Computed values

polar orthorhombic (Pca21) HfO2 with Sr on 3.12% of the cation sites and Mo on 3.12% of the cation sites, stress-free, one quasi-random Hf30SrMoO64 cell, uniform polarization reversal with oxygen crossing the cation planes, through Pbcm by DFT (LDA) (remark: the same calculation in r2SCAN+rVV10 missed its lab check; real films switch at far lower fields) => intrinsic coercive field from the path's steepest slope (forward) 18.7 MV/cm, intrinsic coercive field from the path's steepest slope (backward) 20.7 MV/cm
polar orthorhombic (Pca21) HfO2 with La on 6.25% of the cation sites and compensating vacancies on 1.56% of the O sites, (111) film at -1% biaxial strain, one quasi-random Hf30La2O63 cell, uniform polarization reversal with the polar and spacer layers swapping roles by DFT-PBEsol (remark: the same calculation in r2SCAN+rVV10 missed its lab check; real films switch at far lower fields) => intrinsic coercive field from the path's steepest slope (forward) 10.1 MV/cm, intrinsic coercive field from the path's steepest slope (backward) 9.0 MV/cm
polar orthorhombic (Pca21) Hf0.5Zr0.5O2 with Sn on 6.25% of the cation sites, (001) film at 0% biaxial strain, one quasi-random Hf15Zr15Sn2O64 cell, uniform polarization reversal with the polar and spacer layers swapping roles by DFT (LDA) (remark: the same calculation in r2SCAN+rVV10 missed its lab check; real films switch at far lower fields) => intrinsic coercive field from the path's steepest slope (forward) 13.7 MV/cm, intrinsic coercive field from the path's steepest slope (backward) 13.4 MV/cm
wurtzite GaN co-doped with Mg (16.7% of cation sites) and Zr (16.7% of cation sites), (0001) film at 0% biaxial strain, one quasi-random Ga32Mg8Zr8N48 cell, uniform polarization reversal through the layered hexagonal structure by r2SCAN+rVV10 (remark: this method missed its lab check; real films switch at far lower fields) => intrinsic coercive field from the path's steepest slope (forward) 27.2 MV/cm, intrinsic coercive field from the path's steepest slope (backward) 27.3 MV/cm
wurtzite ZnO with Be on 25% of the cation sites, (0001) film at 0% biaxial strain, one quasi-random Zn36Be12O48 cell, uniform polarization reversal through the layered hexagonal structure by DFT-r2SCAN (remark: the same calculation in r2SCAN+rVV10 missed its lab check; real films switch at far lower fields) => intrinsic coercive field from the path's steepest slope (forward) 29.0 MV/cm, intrinsic coercive field from the path's steepest slope (backward) 30.5 MV/cm
Sc,Cl-codoped polar orthorhombic ZrO2 (Pca2₁) with Sc on 6.25% of cation sites and Cl on 3.12% of anion sites, stress-free, one quasi-random Zr30Sc2O62Cl2 cell, uniform polarization reversal with the polar and spacer layers swapping roles by DFT (LDA) (remark: the same calculation in r2SCAN+rVV10 missed its lab check; real films switch at far lower fields) => intrinsic coercive field from the path's steepest slope (forward) 11.7 MV/cm, intrinsic coercive field from the path's steepest slope (backward) 2.8 MV/cm
Zn-substituted polar orthorhombic Hf0.5Zr0.5O2 with Zn on 3.12% of cation sites and 1.56% of the O sites vacant to compensate it, (111) film at +2% biaxial strain, one quasi-random Zr16Hf15ZnO63 cell, uniform polarization reversal with oxygen crossing the cation planes, through Pbcm by DFT (LDA) (remark: the same calculation in r2SCAN+rVV10 missed its lab check; real films switch at far lower fields) => intrinsic coercive field from the path's steepest slope (forward) 18.0 MV/cm, intrinsic coercive field from the path's steepest slope (backward) 16.7 MV/cm
polar orthorhombic (Pca21) Hf0.5Zr0.5O2 with Ca on 6.25% of the cation sites and compensating vacancies on 3.12% of the O sites, (001) film at -2% biaxial strain, one quasi-random Hf15Zr15Ca2O62 cell, uniform polarization reversal with the polar and spacer layers swapping roles by DFT-PBEsol (remark: the same calculation in r2SCAN+rVV10 missed its lab check; real films switch at far lower fields) => intrinsic coercive field from the path's steepest slope (forward) 8.4 MV/cm, intrinsic coercive field from the path's steepest slope (backward) 2.5 MV/cm
wurtzite AlN doped with Si (6.25% of cation sites), charge-compensated by cation vacancies (2.08% of cation sites), (0001) film at +2% biaxial strain, one quasi-random Al44Si3N48 cell, uniform polarization reversal through the layered hexagonal structure by DFT (LDA) (remark: the same calculation in r2SCAN+rVV10 missed its lab check; real films switch at far lower fields) => intrinsic coercive field from the path's steepest slope (forward) 25.3 MV/cm, intrinsic coercive field from the path's steepest slope (backward) 25.5 MV/cm
polar orthorhombic (Pca21) ZrO2 with Nd on 6.25% of the cation sites and compensating vacancies on 1.56% of the O sites, (111) film at -2% biaxial strain, one quasi-random Zr30Nd2O63 cell, uniform polarization reversal through the tetragonal structure by DFT-PBEsol (remark: the same calculation in r2SCAN+rVV10 missed its lab check; real films switch at far lower fields) => intrinsic coercive field from the path's steepest slope (forward) 20.5 MV/cm, intrinsic coercive field from the path's steepest slope (backward) 8.7 MV/cm
polar o-phase of ZrO2 (Pca2₁), (101) film at 0% biaxial strain, uniform polarization reversal with oxygen crossing the cation planes, through Pbcm by DFT (LDA) (remark: the same calculation in r2SCAN+rVV10 missed its lab check; real films switch at far lower fields) => intrinsic coercive field from the path's steepest slope (forward) 15.0 MV/cm, intrinsic coercive field from the path's steepest slope (backward) 15.0 MV/cm
wurtzite ZnO doped with Sc (12.5% of cation sites), charge-compensated by cation vacancies (6.25% of cation sites), stress-free, one quasi-random Zn39Sc6O48 cell, uniform polarization reversal through the layered hexagonal structure by DFT (LDA) (remark: the same calculation in r2SCAN+rVV10 missed its lab check; real films switch at far lower fields) => intrinsic coercive field from the path's steepest slope (forward) 9.7 MV/cm, intrinsic coercive field from the path's steepest slope (backward) 6.1 MV/cm
wurtzite AlN co-doped with Zn (8.33% of cation sites) and Ti (8.33% of cation sites), (0001) film at +3% biaxial strain, one quasi-random Al40Zn4Ti4N48 cell, uniform polarization reversal through the layered hexagonal structure by DFT-r2SCAN (remark: the same calculation in r2SCAN+rVV10 missed its lab check; real films switch at far lower fields) => intrinsic coercive field from the path's steepest slope (forward) 19.0 MV/cm, intrinsic coercive field from the path's steepest slope (backward) 18.4 MV/cm
polar orthorhombic (Pca21) HfO2 with Si on 6.25% of the cation sites and Ti on 6.25% of the cation sites, stress-free, one quasi-random Hf28Si2Ti2O64 cell, uniform polarization reversal with the polar and spacer layers swapping roles by r2SCAN+rVV10 (remark: this method missed its lab check; the polar phase is strongly distorted; real films switch at far lower fields) => intrinsic coercive field from the path's steepest slope (forward) 7.0 MV/cm, intrinsic coercive field from the path's steepest slope (backward) 6.1 MV/cm
Sc-substituted polar orthorhombic Hf0.5Zr0.5O2 with Sc on 12.5% of cation sites and 3.12% of the O sites vacant to compensate it, (111) film at 0% biaxial strain, one quasi-random Hf14Zr14Sc4O62 cell, uniform polarization reversal with the polar and spacer layers swapping roles by r2SCAN+rVV10 (remark: this method missed its lab check; real films switch at far lower fields) => intrinsic coercive field from the path's steepest slope (forward) 7.2 MV/cm, intrinsic coercive field from the path's steepest slope (backward) 4.5 MV/cm
polar orthorhombic (Pca21) HfO2 with Ca on 3.12% of the cation sites and Nb on 6.25% of the cation sites, stress-free, one quasi-random Hf29Nb2CaO64 cell, uniform polarization reversal with oxygen crossing the cation planes, through Pbcm by DFT (LDA) (remark: the same calculation in r2SCAN+rVV10 missed its lab check; real films switch at far lower fields) => intrinsic coercive field from the path's steepest slope (forward) 18.9 MV/cm, intrinsic coercive field from the path's steepest slope (backward) 19.5 MV/cm
polar orthorhombic (Pca21) HfO2 with Be on 3.12% of the cation sites and compensating vacancies on 1.56% of the O sites, (001) film at 0% biaxial strain, one quasi-random Hf31BeO63 cell, uniform polarization reversal with oxygen crossing the cation planes, through Pbcm by DFT-PBEsol (remark: the same calculation in r2SCAN+rVV10 missed its lab check; real films switch at far lower fields) => intrinsic coercive field from the path's steepest slope (forward) 25.3 MV/cm, intrinsic coercive field from the path's steepest slope (backward) 17.6 MV/cm
polar orthorhombic (Pca21) Hf0.5Zr0.5O2 with Al on 6.25% of the cation sites and Cl on 3.12% of the anion sites, stress-free, one quasi-random Hf15Zr15Al2O62Cl2 cell, uniform polarization reversal with oxygen crossing the cation planes, through Pbcm by DFT (LDA) (remark: the same calculation in r2SCAN+rVV10 missed its lab check; real films switch at far lower fields) => intrinsic coercive field from the path's steepest slope (forward) 16.3 MV/cm, intrinsic coercive field from the path's steepest slope (backward) 16.3 MV/cm
Ga-substituted polar orthorhombic Hf0.75Zr0.25O2 with Ga on 6.25% of cation sites and 1.56% of the O sites vacant to compensate it, stress-free, one quasi-random Hf23Zr7Ga2O63 cell, uniform polarization reversal through the tetragonal structure by DFT (LDA) (remark: the same calculation in r2SCAN+rVV10 missed its lab check; the tetragonal structure is distorted; real films switch at far lower fields) => intrinsic coercive field from the path's steepest slope (forward) 9.7 MV/cm, intrinsic coercive field from the path's steepest slope (backward) 7.0 MV/cm
wurtzite Al0.75Sc0.25N with 2.08% of the anions replaced by P, stress-free, one quasi-random Al36Sc12PN47 cell, uniform polarization reversal through the layered hexagonal structure by DFT (LDA) (remark: the same calculation in r2SCAN+rVV10 missed its lab check; real films switch at far lower fields) => intrinsic coercive field from the path's steepest slope (forward) 15.0 MV/cm, intrinsic coercive field from the path's steepest slope (backward) 14.4 MV/cm
oxygen-deficient ferroelectric o-phase Hf0.5Zr0.5O2 (Pca2_1), uncompensated, O-site vacancy fraction 1.56%, (111) film at -2% biaxial strain, one quasi-random Hf16Zr16O63 cell, uniform polarization reversal with the polar and spacer layers swapping roles by DFT-PBEsol (remark: the same calculation in r2SCAN+rVV10 missed its lab check; real films switch at far lower fields) => intrinsic coercive field from the path's steepest slope (forward) 11.2 MV/cm, intrinsic coercive field from the path's steepest slope (backward) 8.4 MV/cm
La-substituted polar orthorhombic ZrO2 with La on 6.25% of cation sites and 1.56% of the O sites vacant to compensate it, (111) film at -1% biaxial strain, one quasi-random Zr30La2O63 cell, uniform polarization reversal with oxygen crossing the cation planes, through Pbcm by r2SCAN+rVV10 (remark: this method missed its lab check; real films switch at far lower fields) => intrinsic coercive field from the path's steepest slope (forward) 13.9 MV/cm, intrinsic coercive field from the path's steepest slope (backward) 13.1 MV/cm
wurtzite ZnO with 8.33% of the anions replaced by Se, stress-free, Zn48O44Se4 cell, uniform polarization reversal through the layered hexagonal structure by r2SCAN+rVV10 (remark: this method missed its lab check; real films switch at far lower fields) => intrinsic coercive field from the path's steepest slope (forward) 24.3 MV/cm, intrinsic coercive field from the path's steepest slope (backward) 24.3 MV/cm
wurtzite AlN alloyed with Zn at 4.17% of the metal sites and O at 4.17% of the non-metal sites, stress-free, one quasi-random Al46Zn2N46O2 cell, uniform polarization reversal through the layered hexagonal structure by DFT (LDA) (remark: the same calculation in r2SCAN+rVV10 missed its lab check; real films switch at far lower fields) => intrinsic coercive field from the path's steepest slope (forward) 28.0 MV/cm, intrinsic coercive field from the path's steepest slope (backward) 28.1 MV/cm